We ran DFT-r2SCAN on a neutral vacant Ba site (Va_Ba) (14-fold site) in Al5Ba4GaSr (No. 187) (33-atom cell) and found that its mean outward shift of the defect site's first shell of neighbours is -0.118 Å and its largest shift of a host atom is 0.648 Å.

When a neutral O vacancy (3-fold site) in Li2SO4 (Cmcm) (42-atom cell) is calculated with DFT-HSE06 (remark: doubtful: a label or description may not fit the structure that was computed), the mean outward shift of the defect site's first shell of neighbours is -0.091 Å.

When neutral Mo on the Cu site (Mo_Cu) in Al2CuMo5 (No. 115) (32-atom cell) is calculated with DFT-r2SCAN, the mean outward shift of the defect site's first shell of neighbours is 0.004 Å and the largest shift of a host atom is 0.064 Å.

We ran DFT-r2SCAN on a neutral vacant Mg site (Va_Mg) in Mg2SiTe4 (No. 121) (56-atom cell) and found that its mean outward shift of the defect site's first shell of neighbours is -0.266 Å and its largest shift of a host atom is 0.293 Å.

We ran DFT-HSE06 on neutral Se on the Te site (Se_Te) in Cd3Se3TeZn (No. 160) (32-atom cell) and found that its mean outward shift of the defect site's first shell of neighbours is -0.129 Å and its largest shift of a host atom is 0.138 Å.

When a neutral Ge vacancy (site 2 of 12) in Ge6C (R3m) (42-atom cell) is calculated with DFT-r2SCAN, the mean outward shift of the defect site's first shell of neighbours is -0.459 Å and the largest shift of a host atom is 0.473 Å.

When a neutral vacant Ga site (Va_Ga) (site 4 of 5) in AlAs3Ga5Sb3 (No. 8) (36-atom cell) is calculated with DFT-r2SCAN, the mean outward shift of the defect site's first shell of neighbours is -0.171 Å and the largest shift of a host atom is 0.328 Å.

We ran DFT-r2SCAN on neutral Ru on the vanadium site (Ru_V) in Ru5Sc4V (No. 123) (40-atom cell) and found that its mean outward shift of the defect site's first shell of neighbours is 0.049 Å and its largest shift of a host atom is 0.055 Å.

When a neutral vacant O site (Va_O) in BaHLiO (No. 129) (32-atom cell) is calculated with DFT-r2SCAN, the mean outward shift of the defect site's first shell of neighbours is 0.119 Å and the largest shift of a host atom is 0.119 Å.

When a neutral Zn vacancy in Zr4ZnN3 (P63/mmc) (48-atom cell) is calculated with DFT-r2SCAN, the mean outward shift of the defect site's first shell of neighbours is -0.022 Å and the largest shift of a host atom is 0.068 Å.

We ran DFT-r2SCAN on neutral Ta on the Ge site (Ta_Ge) (next to 1 Ge, 3 Hf and 5 Ta) in Ge4Hf2Ta3 (No. 14) (36-atom cell) and found that its mean outward shift of the defect site's first shell of neighbours is 0.037 Å and its largest shift of a host atom is 0.216 Å.

When neutral Bi on the Sc site (Bi_Sc) in BiIrO8Sc2 (No. 65) (24-atom cell) is calculated with DFT-r2SCAN (remark: not the ground state), the mean outward shift of the defect site's first shell of neighbours is 0.066 Å and the largest shift of a host atom is 0.119 Å.